Task: estimate the rev-vdW-DF2 result for L12 ScAl3 [Pm-3m].
Answer: density of states within about 0.2 eV of the Fermi energy 0.311 states/eV per atom

Task: estimate the LDA result for antiperovskite Sc3InC [Pm-3m].
Answer: density of states within about 0.2 eV of the Fermi energy 0.154 states/eV per atom

Q: What does GGA-PBEsol give for TaGa2 [P6/mmm]?
A: The density of states within about 0.2 eV of the Fermi energy is 0.490 states/eV per atom and the mean carrier speed at the Fermi energy is 4.581 10⁵ m/s.

Task: estimate the LDA result for Ti4V2CN [P-3m1].
Answer: density of states within about 0.2 eV of the Fermi energy 1.167 states/eV per atom

Q: What does r²SCAN give for HfTi3N4 [Cmmm]?
A: The density of states within about 0.2 eV of the Fermi energy is 0.424 states/eV per atom.

Q: What does GGA-PBE give for TiMoCu2 [P-6m2] (keeping the TiTaCu2 lattice)?
A: The density of states within about 0.2 eV of the Fermi energy is 1.128 states/eV per atom.

Task: estimate the r²SCAN result for Ti2Ag [I4/mmm].
Answer: density of states within about 0.2 eV of the Fermi energy 0.603 states/eV per atom, mean carrier speed at the Fermi energy 3.568 10⁵ m/s, intraband plasma frequency ωp (isotropic average) 3.962 eV, Drude ħω_p (ab-plane component) 3.677 eV, c-axis Drude plasma frequency 4.479 eV and product of resistivity and electron mean free path, averaged over directions 14.74 10⁻¹⁶ Ω m²

Task: estimate the optB88-vdW result for TaMo [Pm-3m].
Answer: density of states within about 0.2 eV of the Fermi energy 0.599 states/eV per atom, mean carrier speed at the Fermi energy 7.954 10⁵ m/s, intraband plasma frequency ωp (isotropic average) 7.999 eV and product of resistivity and electron mean free path, averaged over directions 6.767 10⁻¹⁶ Ω m²

Q: What does GGA-PBEsol give for TiAl2 [Cmcm]?
A: The density of states within about 0.2 eV of the Fermi energy is 0.722 states/eV per atom, the G_Hill is 65.37 GPa, the aggregate Young's modulus Y (VRH) is 163.6 GPa, the Poisson's ratio from the Hill-averaged bulk and shear moduli is 0.251, the vL (polycrystal) is 7.433 km s⁻¹ and the polycrystalline transverse sound velocity is 4.284 km s⁻¹.

Task: estimate the RPBE result for bcc K.
Answer: density of states within about 0.2 eV of the Fermi energy 0.648 states/eV per atom, mean carrier speed at the Fermi energy 9.326 10⁵ m/s, intraband plasma frequency ωp (isotropic average) 4.620 eV and product of resistivity and electron mean free path, averaged over directions 21.00 10⁻¹⁶ Ω m²
Experimentally, it has a plasma energy of 3.84 eV (300 K, extrapolated from infrared, Drude fit from infrared).

Q: What does GGA-PBEsol give for L12 Ni3Ge (remark: doubtful: the average over energy may be far from the value at the Fermi level itself, and can even change the other way)?
A: The density of states within about 0.2 eV of the Fermi energy is 0.589 states/eV per atom and the mean carrier speed at the Fermi energy is 1.440 10⁵ m/s.

Q: What does vdW-DF-C09 give for Mo3Ru2Al [P4/mmm]?
A: The density of states within about 0.2 eV of the Fermi energy is 0.742 states/eV per atom.

Q: What does optB88-vdW give for SrPd2P2 [I4/mmm]?
A: The density of states within about 0.2 eV of the Fermi energy is 0.388 states/eV per atom.

Task: estimate the GGA-PBEsol result for BaSi2 [R-3m].
Answer: density of states within about 0.2 eV of the Fermi energy 0.503 states/eV per atom, mean carrier speed at the Fermi energy 3.816 10⁵ m/s, intraband plasma frequency ωp (isotropic average) 2.777 eV, c-axis Drude plasma frequency 2.779 eV, product of resistivity and electron mean free path, averaged over directions 25.13 10⁻¹⁶ Ω m² and ρλ perpendicular to the c-axis 24.99 10⁻¹⁶ Ω m²

Q: What does GGA-PBEsol give for L12 Ag3Mg?
A: The density of states within about 0.2 eV of the Fermi energy is 0.284 states/eV per atom, the mean carrier speed at the Fermi energy is 12.03 10⁵ m/s, the G_Hill is 33.17 GPa, the aggregate Young's modulus Y (VRH) is 89.15 GPa, the elastic stiffness constant C11 is 118.2 GPa and the elastic stiffness constant C12 is 83.69 GPa.

Q: What does r²SCAN give for ZrNb2CN2 [I4/mmm]?
A: The density of states within about 0.2 eV of the Fermi energy is 0.378 states/eV per atom, the intraband plasma frequency ωp (isotropic average) is 7.109 eV, the Drude ħω_p (ab-plane component) is 8.255 eV, the c-axis Drude plasma frequency is 3.919 eV, the product of resistivity and electron mean free path, averaged over directions is 7.784 10⁻¹⁶ Ω m² and the ρλ perpendicular to the c-axis is 5.940 10⁻¹⁶ Ω m².